* monoclinic Sc$_3$PuS$_6$ (space group P2$_1$/m): r2SCAN shifted to the HSE06 gap calculated absorption edge offset above E$_g$ 0.00 eV, direct-transition absorption onset at α = 10 × 10⁴ cm⁻¹ 2.87 eV, α$_{dir}$(589 nm) 4.2 per μm, ideal solar conversion efficiency of a 0.5 micron thick PV cell without phonon-assisted absorption 32.1 %
* orthorhombic Zr$_6$AgC$_4$ (space group Cmcm): r2SCAN meta-GGA average partial charge on zirconium by Bader partitioning 1.71 e, average partial charge on silver by Bader partitioning -1.78 e, average partial charge on carbon by Bader partitioning -2.12 e
* orthorhombic SnGeTe$_2$ (space group Pnma): r2SCAN+rVV10 valence band DOS mass 1.7 m₀, N$_V$ (300 K) 5.5e+19 per cm³, energy offset between the first and second valence bands 0.00 eV
* orthorhombic LiZn(CO$_3$)(OH) (space group Pmn2$_1$): r2SCAN meta-GGA effective electron mass in the b direction 0.51 m₀, electron effective mass along the a axis 0.55 m₀, effective mass of electrons along the crystallographic c axis 0.68 m₀
* Y5Bi4Se (space group I4/m): r2SCAN+rVV10 imaginary dielectric function ε$_2$ (interband only) at 3 eV 11, imaginary dielectric function ε$_2$ (interband only) at 5 eV 9.1
* Ca4Mg2Zn3 (space group C2/m): r2SCAN meta-GGA V/N 27.1 Å³ per atom
* Ti3Rh (space group Cmcm): r2SCAN meta-GGA electric field gradient (EFG) V$_{zz}$ at rhodium nuclei -5.02 ×10²¹ V/m², (V$_{xx}$ − V$_{yy}$)/V$_{zz}$ at the Rh site 0.31
* hexagonal Hf$_4$SnC$_2$P (space group P$\bar{6}$m2): r2SCAN meta-GGA free-carrier plasma energy without interband screening 3.29 eV, minimum unscreened ħω_p over polarizations 1.77 eV, lowest plasmon frequency 19.22 eV, Q$_{LSP}$ (−ε′/ε″) at 633 nm 0.04, solar absorptance α$_s$ (opaque) 47 %, visible transmittance T$_{vis}$ at a film thickness of 10 nm 25 %